First-principles data

compound & case & functional & lowest Wiberg bond order from W to Cl & highest Wiberg bond order from W to Cl & lowest Wiberg bond order from W to hydroxide & highest Wiberg bond order from W to hydroxide & Wiberg bond order from W to water \\
\hline
aqueous [WCl2(OH)3(H2O)]⁻ & octahedral, triplet & ωB97M-V/SMD//B3LYP-D4 with no outer waters & 0.52 & 0.55 & 0.72 & 0.84 & 0.25 \\